First-principles data

Na4Y2ScInS8 (C2/m)
functional: MACE-MPA-0 (machine-learned potential)
bulk modulus B_0: 44 GPa

ZrAl4GeS10 (Amm2), +1% equibiaxial strain in (100)
functional: DFT-PBEsol
harmonic mean of the directional hole effective masses: 0.509 m₀
energy relative to the unstrained structure: 1.491 meV per atom
half-trace of the in-plane stress tensor (compression negative): 1.246 GPa

intermetallic Ru3CoAl4 (I4/mmm), +1.5% equibiaxial strain in (110)
functional: DFT-r2SCAN
V/N: 13.1 Å³ per atom

Sr2UZnO6 (strontium uranium zinc oxide) (Fm-3m)
functional: SevenNet-l3i5 (machine-learned potential)
remark: without LO-TO splitting
ω_max(Γ): 739 cm-1

Nb5Cr (P4/mmm)
functional: MS2
N(E) within ~0.2 eV of E_F: 1.275 states/eV per atom

Zr4WC4 (zirconium tungsten carbide) (I4/m)
functional: DFT-PBEsol
bulk modulus B_0: 218 GPa

SrGa2P2 (P63/mmc)
functional: DFT-PBEsol
elastic modulus C44: 46.66 GPa
Poisson's ratio (Voigt–Reuss–Hill average): 0.215
longitudinal sound velocity v_l (polycrystalline): 5.403 km/s
polycrystalline transverse sound velocity: 3.256 km/s
elastic-constant Debye temperature T_D: 383.1 K

Mn2SnSe4 (I-42m)
functional: PBEsol+DMFT
maximum long-time d-shell magnetic moment in the paramagnetic phase: 4.708 μB
max. instantaneous d moment: 4.739 μB

InBiSe2 (indium bismuth selenide) (R3m), uniaxial strain ∥ [1-100]: +1%
functional: r2SCAN+rVV10
m_e*: 0.22 m₀

FeLiCs2C6N6 (Fm-3m)
functional: DFT-PBEsol
formation energy: -0.13 eV atom⁻¹

Sr2MnO3 (strontium manganese oxide) (C2/c), -2% equibiaxial strain in (001)
functional: DFT-r2SCAN
remark: not the ground state
V/N: 15.3 Å³ per atom

ICl3 (P-1)
functional: r2SCAN+D3(BJ)
formation energy: -0.42 eV atom⁻¹
experimental value: formation enthalpy -88.5 kJ/mol (298 K)

ZnGa2S2TeSe (P1)
functional: DFT-PBEsol
calculated E_g^dir: 1.446 eV

intermetallic FePd6Mn (P4/mmm)
functional: DFT-PBEsol
N(E) within ~0.2 eV of E_F: 0.750 states/eV per atom
spin polarisation of the electronic states near the Fermi level: -10.66 %
maximum local spin moment: 3.816 μB
orbital contribution to the magnetic moment of the most magnetic element: 0.009 μB

Pb5SnZnS7 (lead tin zinc sulfide) (R3m)
functional: DFT-PBEsol
calculated E_g^dir: 0.762 eV

Li3GaH6 (C2/m)
functional: PET-OMat-S (machine-learned potential)
polycrystalline shear modulus in the Voigt-Reuss-Hill approximation: 17.16 GPa
Hill-averaged Young's modulus: 44.51 GPa
Poisson's ratio (Voigt–Reuss–Hill average): 0.297
longitudinal sound velocity v_l (polycrystalline): 5.649 km/s
polycrystalline transverse sound velocity: 3.036 km/s
elastic-constant Debye temperature T_D: 492.3 K

intermetallic NiCu6 (C2/m), under uniaxial strain of +1.5% in the [010] direction, other dimensions fixed
functional: DFT-PBEsol
N(E) within ~0.2 eV of E_F: 0.436 states/eV per atom
energy relative to the unstrained structure: 2.090 meV per atom
applied uniaxial stress (σ > 0 for tension): 3.861 GPa

Pb3MgSe4 (lead magnesium selenide) (I4/mmm)
functional: DFT-r2SCAN
density: 7.251 g cm⁻³
average nearest-neighbor distance: 2.894 Å
cell length a: 6.066 Å
unit-cell edge length c: 11.97 Å
average nearest-neighbor distance at the 6-coordinate Mg site: 2.928 Å

Er2CCl2 (P-3m1)
functional: HISS
calculated band gap E_g: 0.18 eV

SrMnIn3 (Pm-3m)
functional: DFT-PBEsol
V/N: 25.8 Å³ per atom

IrB (iridium boride) (Cmcm), +3% equibiaxial strain in (010)
functional: M11-L
calculated band gap E_g: 0.00 eV

intermetallic CdIn7 (Fm-3m)
functional: SevenNet-l3i5 (machine-learned potential)
remark: without LO-TO splitting
ω_max(Γ): 72 cm-1

Sn2SiPTe2 (P-4m2), same cell size and shape as Ti2SiPTe2
functional: r2SCAN+rVV10
average nearest-neighbor distance: 2.744 Å
average nearest-neighbor distance at the 8-coordinate Sn site: 2.872 Å

TiNiAl6 (C2/m), C2/m order with 83% unlike pairs
functional: DFT (LDA)
N(E) within ~0.4 eV of E_F: 0.451 states/eV per atom